| Formula | System | Theory | Remark | Result |
|---|---|---|---|---|
| a-HfO2 (6.7 OH/nm²) | reaction O-H* + Hf(NMe2)4 → O-Hf(NMe2)3* + HNMe2 (Hf(NMe2)4 = tetrakis(dimethylamido)hafnium) at a full inhibitor layer of benzoic acid (bound by PhCOOH + OH* → C7H5O2* + H2O; 5.0 per nm²), lateral cell area 1.19 nm², under 10 Pa of gas | transition-state theory on r2SCAN+rVV10 | not checked against measurements; from a constrained structure, not a true saddle; one patch of a glass that a learned potential made; the final products' energy is unknown; with estimated vibrations | log10 of the net turnover frequency in s⁻¹ at 150 °C, neglecting competing reactions -101.8; log10 of the net turnover frequency in s⁻¹ at 250 °C, neglecting competing reactions -83.4; log10 of the net turnover frequency in s⁻¹ at 350 °C, neglecting competing reactions -70.8 |
| clean ruthenium (0001) surface | reaction MeSO3H → CH3O3S* + H* (by C-H scission; MeSO3H = methanesulfonic acid), lateral cell area 1.01 nm², under 10 Pa of gas | transition-state theory on r2SCAN+rVV10 | this method missed its lab check on sticking probabilities; a lower, reacted state exists; assumes that the H is carried off; with estimated vibrations | log10 of the net turnover frequency in s⁻¹ at 150 °C, neglecting competing reactions 4.4; log10 of the net turnover frequency in s⁻¹ at 250 °C, neglecting competing reactions 4.4; log10 of the net turnover frequency in s⁻¹ at 350 °C, neglecting competing reactions 4.3; log10 of the net turnover frequency in s⁻¹ at 450 °C, neglecting competing reactions 4.0 |
| amorphous SiO2 with 4.1 OH per nm² | reaction O-H* + Ru(EtCp)2 → O-Ru(EtCp)* + EtCpH (Ru(EtCp)2 = bis(ethylcyclopentadienyl)ruthenium) at a full inhibitor layer of (dimethylamino)dimethyl(3,3,3-trifluoropropyl)silane (bound by SiMe2(C2H4CF3)(NMe2) + H* → SiC5H10F3* + C2H7N; 2.1 per nm²), less one molecule per cell,, 1.45 nm² cell, gas at 10 Pa | transition-state theory on rev-vdW-DF2//r2SCAN+rVV10 | not checked against measurements; from a constrained structure, not a true saddle; one patch of a glass that a learned potential made; the slab has a lower form; with estimated vibrations | log10 of the net turnover frequency in s⁻¹ at 150 °C, neglecting competing reactions -21.9; log10 of the net turnover frequency in s⁻¹ at 250 °C, neglecting competing reactions -18.4; log10 of the net turnover frequency in s⁻¹ at 350 °C, neglecting competing reactions -15.9 |
| clean copper (111) surface | reaction SiH3(NSi2H6) → SiH2(NSi2H6)* + H* at a full inhibitor layer of butanethiol (bound by BuSH → C4H9S* + ½ H2; 6.1 per nm²), lateral cell area 1.48 nm², under 10 Pa of gas | transition-state theory on rev-vdW-DF2//r2SCAN+rVV10 | not checked against measurements; a surface atom is drawn up, over an unknown barrier; from a constrained structure, not a true saddle; the final products' energy is unknown; with estimated vibrations | log10 of the net turnover frequency in s⁻¹ at 150 °C, neglecting competing reactions -33.9; log10 of the net turnover frequency in s⁻¹ at 250 °C, neglecting competing reactions -27.8; log10 of the net turnover frequency in s⁻¹ at 350 °C, neglecting competing reactions -23.7 |
| clean TiN(100) surface | reaction [C6H6N]* + Ru(acac)2(CO)2 → [C6H6N]Ru(acac)2(CO)* + CO (Ru(acac)2(CO)2 = bis(acetylacetonato)dicarbonylruthenium) at a full inhibitor layer of aniline (bound by aniline → C6H6N* + ½ H2; 4.5 per nm²), lateral cell area 1.78 nm², under 10 Pa of gas | transition-state theory on r2SCAN+rVV10 | not checked against measurements; from a constrained structure, not a true saddle; the final products' energy is unknown; with estimated vibrations | log10 of the net turnover frequency in s⁻¹ at 150 °C, neglecting competing reactions -68.7; log10 of the net turnover frequency in s⁻¹ at 250 °C, neglecting competing reactions -56.6; log10 of the net turnover frequency in s⁻¹ at 350 °C, neglecting competing reactions -48.3 |
| clean tungsten (110) surface | reaction [C5H8N]* + Hf(NMe2)4 → NMe2* + [C5H8N]Hf(NMe2)3* (Hf(NMe2)4 = tetrakis(dimethylamido)hafnium) at a full inhibitor layer of pentanenitrile (bound by BuCN → C5H8N* + ½ H2; 2.7 per nm²), lateral cell area 1.48 nm², under 10 Pa of gas | transition-state theory on r2SCAN+rVV10 | not checked against measurements; the product can fall back, so it assumes a further step that takes 1 s; the top may be a constrained point on the way into the layer; with estimated vibrations | log10 of the net turnover frequency in s⁻¹ at 150 °C, neglecting competing reactions -19.8; log10 of the net turnover frequency in s⁻¹ at 250 °C, neglecting competing reactions -19.8; log10 of the net turnover frequency in s⁻¹ at 350 °C, neglecting competing reactions -19.8 |